Computed values

According to r2SCAN, LaYAl$_{2}$O$_{6}$ [Pmc2$_{1}$] has a volume of 11 Å³/atom.